GGA-PBEsol gives substitutional Bi on the Se site in ordered Mg$_{0.25}$Hg$_{0.75}$Se (P$\bar{4}$3m, #215) (substitution level 1/16) a ΔE$_{sub}$ of 1.93 eV. HISS gives substitutional N on the C site (next to 5 Ti and 1 V) in C3 Ti2 V1 (I4/mmm, #139) (6.67% N doping) a density of states N(E) averaged over approximately E$_{F}$ ± 0.4 eV of 0.261 states/eV per atom. LDA predicts that the (010) surface of AuAg4Al (Cmmm) (12.5 Å film) has a density of states N(E) averaged over approximately E$_{F}$ ± 0.2 eV of 0.317 states/eV per atom. r²SCAN gives a neutral O vacancy (site 6 of 8) in HfNbTi2O8 (Pmm2) (24-atom cell) a mean outward NN displacement Δr around the defect of -0.007 Å and a maximum host-atom displacement of 0.106 Å.